With PET-OMat-S (machine-learned potential), we obtain for GaAl2As2Sb in I-4m2, No. 119 ([100] axis strained by +2.25%, remaining dimensions unchanged) an energy relative to the unstrained cell of 4.301 meV/atom and a uniaxial stress, positive in tension of 2.331 GPa.
With PET-OMAD-S (machine-learned potential), we obtain for CdZn4S4Se in R3m, No. 160 a lowest optical phonon at the zone centre (negative if imaginary) of 35.09 cm⁻¹, a mean lattice thermal conductivity at 300 K of 5.487 W/(m K), a lattice thermal conductivity across the c axis at 300 K of 6.509 W/(m K), a lattice thermal conductivity along the c axis at 300 K of 3.442 W/(m K) and a mean lattice thermal conductivity at 300 K with a single isotope of each element of 5.705 W/(m K).
Calculations on HfAuAl in F-43m, No. 216 with PBEsol (remark: doubtful) yield a mean electronic relative permittivity of 21.06 and a long-wavelength refractive index (mean over directions) of 4.589.
Calculations on PdSb2 in Pnnm, No. 58 (uniaxial [010] strain of +1.2%) with HSE06 (remark: without LO-TO splitting) yield a highest zone-center phonon frequency of 205 cm⁻¹.